DFT results

formula; symmetry; system; theory; remark; result
gas-phase reaction CoCl2(tmeda) + NH3 → CoCl(NH2)(tmeda) + HCl; -; tmeda: tetramethylethylenediamine; r2SCAN-D4//PBE0-D3(BJ); not checked against measurements; reaction enthalpy at 298 K 130.5 kJ/mol
tetragonal (P42/nmc) Hf0.5Zr0.5O2 with Mn on 3.12% of the cation sites and compensating vacancies on 1.56% of the O sites; -; stress-free, one quasi-random Zr16Hf15MnO63 cell; r2SCAN; the same calculation in r2SCAN+rVV10 missed its lab check; "mean static permittivity (at fixed strain) 68.8; lowest principal static permittivity (at fixed strain) 19.1; middle principal static permittivity (at fixed strain) 88.9; highest principal static permittivity (at fixed strain) 98.5"
a-Al₂O₃/a-In₃GaZn₂O₈ interface with a nearby oxygen vacancy; -; 1.3 Å into the amorphous In3GaZn2O8 from interface 1, total charge 0, reaction: the O vacancy + H2 → 2 H on its cations; r2SCAN+rVV10 + transition-state theory with a kT/h prefactor; "one path at one site in one model; not checked against measurements"; "log10 of the zero-point-corrected forward rate per second (at 125 °C) 5.6; log10 of the zero-point-corrected forward rate per second (at 400 °C) 8.8; log10 of the zero-point-corrected reverse rate per second (at 125 °C) -3.1; log10 of the zero-point-corrected reverse rate per second (at 400 °C) 3.7"
Hf₀.₅Zr₀.₅O₂:Bi (Pca2₁, 18.8% cation-site substitution, 4.69% of O sites vacant for charge balance); -; stress-free, one Hf₁₃Zr₁₃Bi₆O₆₁ SQS, monodomain, 1 = long axis, 3 = polarization direction with fluorite as the nonpolar reference; HSE06; not checked against measurements; "piezoelectric constant e33 -0.34 C/m²; piezoelectric constant e31 -0.97 C/m²; piezoelectric constant e32 -1.55 C/m²; piezoelectric constant e15 -0.11 C/m²; piezoelectric constant e24 0.48 C/m²"
pristine Cu(111); -; "reaction Hf(NMe2)4 → Hf(NMe2)3* + NMe2* (Hf(NMe2)4 = tetrakis(dimethylamido)hafnium) at a full inhibitor layer of CF3COOH (bound by CF3COOH → C2O2F3* + ½ H2; 6.1 per nm²), supercell area of 1.48 nm²"; r2SCAN+rVV10; "not checked against measurements; a lower path may exist; from a constrained structure, not a true saddle; the inhibitors move aside, over an unknown barrier"; transition-state energy (relative to the separated reactants) 3.71 eV
amorphous oxide with a metal composition of In:Ga:Zn = 2:1:3; -; "O atom (bonded to 1 In and 2 Zn; to 1 In, 1 Ga and 2 Zn without the defect; 3.82 Å from the defect) at an O vacancy holding one H (charge -1; as H on metal; the missing O was bonded to 1 In, 1 Ga and 2 Zn; nearest metals In at 1.9 Å, Ga at 1.9 Å, Zn at 2.4 Å, Zn at 2.4 Å and Zn at 3.4 Å)"; r2SCAN; "such values missed their lab check; a learned potential made the glass; it may ionize in a larger cell; metals trap two of the electrons, and in HSE06 such forms are almost never as stable as charge +1"; "quadrupole coupling C_Q of ¹⁷O 2.61 MHz; field-gradient asymmetry η 0.77"
cubic Nb₃Al₂N; P4₁32, No. 213; r²SCAN geometry; LAK; -; mean Fermi velocity 2.65 ×10⁵ m/s
amorphous InGaZnO₄ with a low mass density of 5.24 g cm⁻³; -; "O atom (bonded to 1 In, 1 Ga and 1 Zn; 3.98 Å from the defect) at interstitial H (charge +1; as a hydroxyl; nearest metals In at 2.6 Å, In at 2.7 Å, Ga at 3.0 Å, Ga at 3.1 Å and Zn at 3.1 Å)"; LAK on r2SCAN geometries; "such values missed their lab check; a learned potential made the glass; the sign means little, as η is near 1"; quadrupole coupling C_Q of ¹⁷O -4.40 MHz
bare α-quartz SiO2(0001), closed by siloxane bridges; -; "surface Si atom (bonded to 4 O; 0.6 Å below the surface's top heavy atom; one of 14 alike)"; r2SCAN+rVV10; -; "shortest bond length Si-O 1.60 Å; longest bond length Si-O 1.62 Å"
gaseous TeMe(NCO); -; -; PBE0-D3(BJ); -; "Te-C distance (centre to ligand) 2.120 Å; Te-N distance (centre to ligand) 2.013 Å; intrinsic atomic orbital charge on the central Te 0.56 e; Bader charge on the central Te 0.78 e"
gaseous CoOF⁺; -; quartet, cation of: fluorooxocobalt; ωB97X-D3(BJ); a ground state's spin is unsure; "Co-O distance 1.684 Å; Co-F distance 1.666 Å; F-Co-O angle 148 degrees"
cubic Rh₂As; Fm3̄m, No. 225; r²SCAN geometry; LAK + Boltzmann transport with a constant relaxation time; the same calculation in r2SCAN missed its lab check on Hall coefficients for a constant mean free path; ordinary weak-field Hall coefficient at 295 K (negative if electron-like) 2.15 ×10⁻¹⁰ m³/C
slab model of the tetragonal Hf₀.₅Zr₀.₅O₂ (101) surface (P42/nmc, free-standing, 6 cation layers); -; indexed on a 3.6 × 3.6 × 5.2 Å cell, Hf and Zr in alternate planes, bare, doped with 1 La for Hf and 1 interstitial H per 45 Å² cell, dopants in the middle layers; one-shot HSE06 on r2SCAN+rVV10 orbitals and geometries; "not checked against measurements; the doped film is only metastable"; solution energy (taking up hexagonal La2O3 and H2O and giving off monoclinic HfO2) 0.175 eV per La
MeSO3H adsorbed on TiN(111), with a full layer of O in the places of the next N, and H on one O in three; -; 1.08 intact molecules per nm²; r2SCAN+rVV10; "an idealized termination; at best metastable, as a reacted form is lower in r2SCAN+rVV10"; "deformation energy of the surface 0.11 eV; deformation energy of the adsorbate 0.20 eV; interaction energy of the deformed adsorbate and surface -1.46 eV; nonlocal dispersion term of the adsorption energy -0.29 eV"
CoCl₂(101̄4) facet; -; reaction Co* + Cl* + Hhfac(g) → Co(hfac)* + HCl(g) at a top Co atom (originally bonded to 5 Cl), cell area 1.49 nm²; RPBE//r2SCAN+rVV10; not checked against measurements; reaction energy of the ligand's uptake 1.07 eV
gas-phase reaction InF2 → InF + F; -; -; PBE0-D3(BJ); not checked against measurements; "bond dissociation enthalpy at 298 K 249.8 kJ/mol; reaction entropy at 298 K and 1 bar 104 J/(mol K)"